Calculated properties

Q: What does DD-r²SCANH give for Na2MgSiO4 (Pna21, #33)?
A: The calculated band gap is 8.20 eV.

Q: What does DD-RSH-CAM with spin-orbit coupling give for YBi2O3Cl3 (C2/m, #12)?
A: The calculated band gap is 4.88 eV.